Calculations on Fe<sub>2</sub>MnTi<sub>3</sub> (space group P4/mmm) with AM05 yield a near-E<sub>F</sub> spin polarization of -29.99 %.